DFT results

PET-OMAD-S (machine-learned potential) run on ordered Cd0.2Hg0.4Zn0.4Se [R3m] finished: lowest optical phonon at the zone centre (negative if imaginary) = 19.28 cm⁻¹
PET-OMAD-S (machine-learned potential) run on HfInNbZn [P4mm] finished: lowest optical phonon at the zone centre (negative if imaginary) = 91.03 cm⁻¹
r²SCAN run on MgP2Rb4 [R-3m] finished: lowest optical phonon at the zone centre (negative if imaginary) = 37.64 cm⁻¹
PET-MAD-S 1.6 (machine-learned potential) run on TiZnZr [I4mm] finished: lowest optical phonon at the zone centre (negative if imaginary) = 159.4 cm⁻¹
r2SCAN+D3(BJ) run on BiCaIMg [R-3m] finished: lowest optical phonon at the zone centre (negative if imaginary) = 34.02 cm⁻¹
PBEsol run on HfTiZn [P4/nmm] finished: lowest optical phonon at the zone centre (negative if imaginary) = 60.28 cm⁻¹
HSE06 run on MgRh2Y2 [Immm], at 3 GPa finished: lowest optical phonon at the zone centre (negative if imaginary) = 104.4 cm⁻¹
rVV10 run on Au3SF2 [Immm] finished: lowest optical phonon at the zone centre (negative if imaginary) = -85.05 cm⁻¹
r2SCAN+D4 run on AsGaS4 [I-4], on the lattice of InAsS4 finished: lowest optical phonon at the zone centre (negative if imaginary) = 86.58 cm⁻¹, mean electronic relative permittivity = 5.186, long-wavelength refractive index (mean over directions) = 2.277, birefringence (extraordinary less ordinary index) = 0.099
r²SCAN run on Al7As5Bi3In [R3m] finished: lowest optical phonon at the zone centre (negative if imaginary) = 23.77 cm⁻¹
PBEsol run on CdZnS2 [P-4m2], -0.8% uniaxial strain along [001] finished: lowest optical phonon at the zone centre (negative if imaginary) = 67.46 cm⁻¹
r²SCAN run on CuNV3 [Pm-3m], on the lattice of Co3CuN finished: lowest optical phonon at the zone centre (negative if imaginary) = 202.5 cm⁻¹
EAM (force field) run on Pt3Pd [I4/mmm], +1.5% biaxial strain in the (001) plane finished: lowest optical phonon at the zone centre (negative if imaginary) = 102.4 cm⁻¹
r²SCAN run on β-cristobalite O2Si [I-42d], +4.5% shear strain between [110] and [001] finished: lowest optical phonon at the zone centre (negative if imaginary) = 124.1 cm⁻¹
PET-OMat-S (machine-learned potential) run on Au9NiPt2 [C2/m], +3% biaxial strain in the (001) plane finished: lowest optical phonon at the zone centre (negative if imaginary) = 43.00 cm⁻¹
PET-OMAD-S (machine-learned potential) run on ordered Ga0.8Al0.2P0.8As0.2 [I-4m2] finished: lowest optical phonon at the zone centre (negative if imaginary) = 67.25 cm⁻¹